Q: What does DFT (r2SCAN) give for As_Ga-Mg_Ga in zinc-blende GaAs (space group F-43m, cubic) (charge -1, atom: As with 3 Ga at 2.41 to 2.42 Å and 1 Mg at 2.53 Å, 2.5 Å from the defect)?
A: The Bader charge of As (ground state) is -0.94 e and the change in the Bader charge of As (from the perfect crystal) is -0.27 e.

Q: What does LAK on r²SCAN geometries give for a Zn atom (neighbours O at 1.85, 1.95 and 2.01 Å; nearest metal In at 2.99 Å; 2.25 Å from the defect) at an O vacancy with one H 3.1 Å away (charge 0; as H on metal; the missing O was bonded to 1 In, 1 Ga and 1 Zn; the metals nearest to the vacant site are In at 1.7 Å, Zn at 2.2 Å, Zn at 3.2 Å, In at 3.4 Å and Ga at 3.4 Å) in amorphous InGaZnO4 of low density (4.75 g/cm³) (remark: not checked against measurements; a learned potential made the glass; the isotropic part lacks core polarization; this form is never the stable one in HSE06)?
A: The isotropic ⁶⁷Zn hyperfine coupling is 5.3 MHz, the principal ⁶⁷Zn hyperfine value (smallest in size) is 3.2 MHz, the principal ⁶⁷Zn hyperfine value (middle in size) is 4.5 MHz and the principal ⁶⁷Zn hyperfine value (largest in size) is 8.1 MHz.